First-principles data

the gas-phase dissociation AsH2(OEt) → AsH(OEt) + H / PBE0-D3(BJ)//ωB97X-D3(BJ) (remark: not checked against measurements) / bond strength (BDE, 0 K) 2.88 eV
removal of SiH3O from gaseous TiCl3(OSiH3) to leave TiCl3 / B2GP-PLYP-D3(BJ)//ωB97X-D3(BJ) (remark: not checked against measurements) / bond strength (BDE, 0 K) 4.98 eV
removal of NH2 from gaseous SbBr2(NH2) to leave SbBr2 / r2SCAN-D4//ωB97X-D3(BJ) (remark: not checked against measurements) / bond strength (BDE, 0 K) 2.62 eV
F atom loss from gaseous SF2Cl to form SFCl / B2GP-PLYP-D3(BJ)//ωB97X-D3(BJ) (remark: not checked against measurements) / bond strength (BDE, 0 K) 2.08 eV
gas-phase dissociation InHMeCl → InMeCl + H / CCSD(T)//ωB97X-D3(BJ) (remark: not checked against measurements) / bond strength (BDE, 0 K) 2.91 eV
gas-phase dissociation AlH2Et → AlHEt + H / B2GP-PLYP-D3(BJ)//ωB97X-D3(BJ) (remark: not checked against measurements) / bond strength (BDE, 0 K) 3.51 eV
gas-phase dissociation APTES → CH3CH2OSi(O)(OCH2CH3)CH2CH2CH2NH2 + C2H5, parent molecule: (3-aminopropyl)triethoxysilane / PBE0-D3(BJ)//ωB97X-D3(BJ) (remark: not checked against measurements) / bond strength (BDE, 0 K) 3.65 eV
gas-phase dissociation ZnCp → Zn + Cp / B2GP-PLYP-D3(BJ)//ωB97X-D3(BJ) (remark: not checked against measurements) / bond strength (BDE, 0 K) 0.73 eV
gas-phase dissociation BMe2Cl → BMe2 + Cl / PBE0-D3(BJ)//ωB97X-D3(BJ) (remark: not checked against measurements) / bond strength (BDE, 0 K) 5.28 eV
removal of one fluorine atom from a free CF3CF=CHF molecule to leave CF3CFCH, parent molecule: (Z)-1,2,3,3,3-pentafluoropropene / ωB97M-V//ωB97X-D3(BJ) (remark: not checked against measurements) / bond strength (BDE, 0 K) 5.27 eV
gas-phase dissociation In(dmp) → In + dmp, dmp: 3-dimethylaminopropyl / PBE0-D3(BJ)//ωB97X-D3(BJ) (remark: not checked against measurements) / bond strength (BDE, 0 K) 2.38 eV
removal of AsH3 from gaseous HfCl4(AsH3) to leave HfCl4 / PBE0-D3(BJ)//ωB97X-D3(BJ) (remark: not checked against measurements) / bond strength (BDE, 0 K) 0.33 eV
gas-phase dissociation SiH(NEt2)2 → Si(NEt2)2 + H / r2SCAN-D4//ωB97X-D3(BJ) (remark: not checked against measurements) / bond strength (BDE, 0 K) 2.09 eV
gas-phase dissociation RuCp(allyl) → RuCp + allyl / r2SCAN-D4//ωB97X-D3(BJ) (remark: not checked against measurements) / bond strength (BDE, 0 K) 3.86 eV
gas-phase dissociation MoO2(Me-amd)2 → MoO2(Me-amd) + Me-amd, Me-amd: N,N'-dimethylacetamidinato / r2SCAN-D4//ωB97X-D3(BJ) (remark: not checked against measurements) / bond strength (BDE, 0 K) 2.83 eV
F atom loss from gaseous GeHF to form GeH / PBE0-D3(BJ)//ωB97X-D3(BJ) (remark: not checked against measurements) / bond strength (BDE, 0 K) 5.15 eV
the gas-phase dissociation GeMe2I2 → GeMeI2 + CH3 / r2SCAN-D4//ωB97X-D3(BJ) (remark: not checked against measurements) / bond strength (BDE, 0 K) 2.88 eV
gas-phase dissociation Rh(C5Me5)(C2H4) → Rh(C5Me5) + C2H4 / r2SCAN-D4//ωB97X-D3(BJ) (remark: not checked against measurements) / bond strength (BDE, 0 K) 2.28 eV
the gas-phase dissociation tBuOH → (CH3)2COH + CH3, parent molecule: tert-butanol / r2SCAN-D4//ωB97X-D3(BJ) (remark: not checked against measurements) / bond strength (BDE, 0 K) 3.20 eV
the gas-phase dissociation BH(OH2) → B(OH2) + H / PBE0-D3(BJ)//ωB97X-D3(BJ) (remark: not checked against measurements; a structure keeps a stray imaginary mode; the neutral has a lower form) / bond strength (BDE, 0 K) 3.47 eV
gas-phase dissociation HfCp2(NH2)2 → HfCp2(NH2) + NH2 / B2GP-PLYP-D3(BJ)//ωB97X-D3(BJ) (remark: not checked against measurements) / bond strength (BDE, 0 K) 3.75 eV
gas-phase dissociation AlCl2(hfac) → AlCl(hfac) + Cl, hfac: hexafluoroacetylacetonato / B2GP-PLYP-D3(BJ)//ωB97X-D3(BJ) (remark: not checked against measurements) / bond strength (BDE, 0 K) 4.54 eV
gas-phase dissociation MgCl(SMe) → MgCl + SMe / r2SCAN-D4//ωB97X-D3(BJ) (remark: not checked against measurements) / bond strength (BDE, 0 K) 3.01 eV
the gas-phase dissociation Nb(SH)3 → Nb(SH)2 + SH / r2SCAN-D4//ωB97X-D3(BJ) (remark: not checked against measurements; the neutral has a lower form) / bond strength (BDE, 0 K) 3.58 eV
gas-phase dissociation Mo(EtCp)(CO)(NO) → Mo(EtCp)(NO) + CO / B2GP-PLYP-D3(BJ)//ωB97X-D3(BJ) (remark: not checked against measurements; the double hybrid and the other functionals disagree; a ground state's spin is unsure; spin-contaminated) / bond strength (BDE, 0 K) 3.19 eV
gas-phase dissociation MgCl(NHtBu) → Mg(NHtBu) + Cl / B2GP-PLYP-D3(BJ)//ωB97X-D3(BJ) (remark: not checked against measurements) / bond strength (BDE, 0 K) 4.81 eV
Cl atom loss from gaseous TaHCl3 to form TaHCl2 / PBE0-D3(BJ)//ωB97X-D3(BJ) (remark: not checked against measurements) / bond strength (BDE, 0 K) 4.58 eV
gas-phase dissociation MeCH=NH → HCNH + CH3, parent molecule: ethanimine / PBE0-D3(BJ)//ωB97X-D3(BJ) (remark: not checked against measurements) / bond strength (BDE, 0 K) 3.77 eV
I atom loss from gaseous SiHFBrI to form SiHFBr / r2SCAN-D4//ωB97X-D3(BJ) (remark: not checked against measurements) / bond strength (BDE, 0 K) 3.12 eV
gas-phase dissociation Ti(OtBu) → Ti + OtBu / B2GP-PLYP-D3(BJ)//ωB97X-D3(BJ) (remark: not checked against measurements; a ground state's spin is unsure; spin-contaminated) / bond strength (BDE, 0 K) 3.98 eV
Br atom loss from gaseous YCl2Br to form YCl2 / B2GP-PLYP-D3(BJ)//ωB97X-D3(BJ) (remark: not checked against measurements) / bond strength (BDE, 0 K) 4.61 eV
gas-phase dissociation Ta(SiMe3)F4 → Ta(SiMe3)F3 + F / ωB97M-V//ωB97X-D3(BJ) (remark: not checked against measurements) / bond strength (BDE, 0 K) 6.08 eV